Computed values

We ran HISS on substitutional calcium on the magnesium site (Ca_Mg) in orthorhombic MgW₂O₆ in Pmn2₁, no. 31 (substitution level 1/4) and found that its near-Fermi-level density of states (DOS, window half-width ≈ 0.4 eV) is 0.221 states/eV per atom.